Simulation summary

| compound | symmetry | case | functional | result |
|---|---|---|---|---|
| Fe₂O₃ | R3̄c, rhombohedral | (0001)-plane biaxial strain: -3% | MACE-MPA-0 (machine-learned potential) | strain energy 18.04 meV/atom; mean in-plane normal stress in the tension-positive convention -8.785 GPa |
| ordered Ge₀.₂₅Si₀.₇₅O₂ | C2/m, monoclinic | (001)-plane biaxial strain: +1% | DFT (PBEsol) | largest O–ligand distance in the first coordination shell 1.902 Å; relative change in the (001) interplanar spacing -0.943 % |